crystal  space group  functional  result
BiOAt  P4/nmm  r²SCAN+rVV10  valence-band separation Ev1 − Ev2 0.00 eV
Mg14TiCu  Amm2  r2SCAN  mean Bader basin volume V_Bader of Mg 15.7 Å3; mean Bader basin volume V_Bader of Ti 57.0 Å3; mean Bader basin volume V_Bader of Cu 49.1 Å3
Ca-Pd-Pt compound CaPd6Pt6  No. 71  r2SCAN  lightness (L*) 84; redness (a*) 2; b* value 4; chroma C* 4
Y4GeAsTe2  No. 10  r²SCAN+rVV10  minimum Y–Ge interatomic distance 2.86 Å; minimum Y–As interatomic distance 2.89 Å; minimum Y–Te interatomic distance 3.11 Å
La-Co-Ga compound LaCo4Ga8  No. 139  r2SCAN  plasma frequency 4.07 eV; rms Fermi velocity ⟨v_F²⟩^(1/2) 4.28 ×10⁵ m/s; ρ0λ product 15.6 ×10⁻¹⁶ Ω m²; minimum plasma energy ħω_p 3.87 eV; plasma frequency along the direction where it is highest 4.17 eV; ρλ along the most favorable axis 15.6 ×10⁻¹⁶ Ω m²
Tl3CdPu2S6  C2/m  r²SCAN+rVV10  cell volume per atom 25.7 Å3/atom
strontium manganese iridium phosphide SrMnIrP2  No. 119  r2SCAN  Mn spin moment magnitude (with SOC) 2.99 μ_B
Rb2SrZn3F12  R-3m  HSE06  maximum absolute site-projected moment within Zn spheres 0.21 μ_B; maximum absolute site-projected moment within F spheres 0.16 μ_B